| formula | system | method | remark | E_seg at the most stable site, relative to a bulk CuAl2 interstitial site (negative = bound) [eV] |
|---|---|---|---|---|
| interstitial B at the Al-terminated θ-CuAl2(001)/N-terminated WC-type TaN(0001) coincidence interface | one solute per 1.08 nm² of interface, lattice-matched at 3:15 surface cells with a 15° twist, mismatch strain of 0.1% and -3.7% taken up by TaN | PBEsol | not checked against measurements; an idealized interface, with no sites tried inside the TaN | -0.69 |